Simulation summary

SnSi2O6 (No. 21), under biaxial strain of +1.5% in the (100) plane by rigid-ion Morse (force field) -> elastic strain energy 3.612 meV per atom, mean biaxial stress (tension positive) 2.307 GPa
ordered Ta0.5Nb0.5N (No. 25) by PBE -> mean atomic volume 11 Å^3/atom